Computed values

diamond cubic Si (Fd-3m, cubic), N$_{Si}$-Ge$_{Si}$, charge-state-specific ground-state geometry | DD-r2SCAN | relaxation volume (charge -1, Fermi level at the valence band top) -19.7 Å³ | relaxation volume (charge -1, Fermi level at the conduction band bottom) -17.0 Å³ | slope of the formation energy with tensile biaxial strain in the (001) plane (charge -1, Fermi level at the valence band top) 154 meV/% | slope of the formation energy with tensile strain under uniaxial stress along [110] (charge -1, Fermi level at the valence band top, minimum over orientations) -4 meV/% | slope of the formation energy with tensile strain under uniaxial stress along [110] (charge -1, Fermi level at the valence band top, maximum over orientations) 148 meV/%
4H-SiC (P6$_3$mc, hexagonal), point defect Ga$_{Si}$, charge-state-specific ground-state geometry | r2SCAN (remark: not checked against measurements) | relaxation volume (charge -1, Fermi level at the valence band top) 4.4 Å³ | relaxation volume (charge -1, Fermi level at the conduction band bottom) 4.0 Å³ | slope of the formation energy with tensile biaxial strain in the (001) plane (charge -1, Fermi level at the valence band top) -80 meV/% | slope of the formation energy with tensile strain under uniaxial stress along [100] (charge -1, Fermi level at the valence band top) -32 meV/%
rutile GeO$_2$ (P4$_2$/mnm, tetragonal), point defect Cu$_{Ge}$, charge-state-specific ground-state geometry | HSE06 (remark: not checked against measurements) | relaxation volume (charge 0) 3.3 Å³
B2 NiAl, point defect Y$_{Ni}$ | RPBE (remark: not checked against measurements) | relaxation volume 22.6 Å³ | slope of the formation energy with tensile biaxial strain in the (001) plane -145 meV/% | slope of the formation energy with tensile strain under uniaxial stress along [100] -44 meV/%
2H-AlN, point defect Fe$_{Al}$, charge-state-specific ground-state geometry | DD-r2SCAN (remark: not checked against measurements) | relaxation volume (charge 0) 2.8 Å³ | slope of the formation energy with tensile biaxial strain in the (001) plane (charge 0) -61 meV/% | slope of the formation energy with tensile strain under uniaxial stress along [100] (charge 0) -22 meV/%
MoSi$_2$ (I4/mmm, tetragonal), point defect Mg$_{Si}$ | r2SCAN | relaxation volume (225-site supercell) 5.2 Å³ | distance from the defect atom to the nearest Si atom 2.59 Å | Bader charge of the Mg defect atom 1.58 e
theta-Al2O3 (C2/m), F on O's site next to a vacancy of O, in its lowest form at each charge | r2SCAN (remark: not checked against measurements) | relaxation volume (charge 0) 1.1 Å³
m-ZrO$_2$, H$_{i}$-Si$_{Zr}$, charge-state-specific ground-state geometry | HSE06 (remark: not checked against measurements) | relaxation volume (charge +1, Fermi level at the valence band top) 4.9 Å³ | relaxation volume (charge +1, Fermi level at the conduction band bottom) 4.3 Å³ | slope of the formation energy with tensile biaxial strain in the (001) plane (charge +1, Fermi level at the valence band top) 95 meV/% | slope of the formation energy with tensile strain under uniaxial stress along [100] (charge +1, Fermi level at the valence band top) 68 meV/%
CuAl2 (I4/mcm), interstitial F | r2SCAN | relaxation volume (192-site supercell) 12.8 Å³ | distance from the defect atom to the nearest Al atom 1.77 Å | Bader charge of the F defect atom -1.06 e
HfSiO$_4$ (I4$_1$/amd, tetragonal), point defect Cu$_{Hf}$, charge-state-specific ground-state geometry | r2SCAN (remark: not checked against measurements) | relaxation volume (charge -1, Fermi level at the valence band top) -1.6 Å³ | relaxation volume (charge -1, Fermi level at the conduction band bottom) -5.6 Å³
InGaZnO$_4$ (P2/m, monoclinic), point defect V$_{Zn}$, ordered cations, ground-state configuration in each charge state | HSE06 (remark: not checked against measurements) | relaxation volume (charge -2, Fermi level at the valence band top) -1.0 Å³ | relaxation volume (charge -2, Fermi level at the conduction band bottom) -8.4 Å³ | slope of the formation energy with tensile biaxial strain in the (001) plane (charge -2, Fermi level at the valence band top) -146 meV/% | slope of the formation energy with tensile strain under uniaxial stress along [100] (charge -2, Fermi level at the valence band top) -39 meV/%
C-type Sc$_2$O$_3$, point defect N$_{O}$, charge-state-specific ground-state geometry | r2SCAN (remark: not checked against measurements) | relaxation volume (charge 0) 2.3 Å³